Pt$_{2}$Si (space group I4/mmm); PBEsol + Boltzmann transport (remark: the same calculation in r2SCAN missed its lab check); electron-phonon resistivity at 373 K along [100]: 6.01 μΩ cm; phonon-limited electrical resistivity along c at 373 K: 4.31 μΩ cm; direction-averaged phonon-limited resistivity at 373 K: 5.31 μΩ cm
NbAu$_{2}$ (space group P6/mmm); PBEsol + Boltzmann transport (remark: the same calculation in r2SCAN missed its lab check; the phonons aren't converged; the lattice has imaginary phonons at 295 K in one or more functionals); electron-phonon resistivity at 373 K along [100]: 31.3 μΩ cm; phonon-limited electrical resistivity along c at 373 K: 11.9 μΩ cm; direction-averaged phonon-limited resistivity at 373 K: 20.3 μΩ cm
WC-type MoP; PBEsol + Boltzmann transport (remark: the same calculation in r2SCAN missed its lab check); electron-phonon resistivity at 373 K along [100]: 14.9 μΩ cm; phonon-limited electrical resistivity along c at 373 K: 11.0 μΩ cm; direction-averaged phonon-limited resistivity at 373 K: 13.3 μΩ cm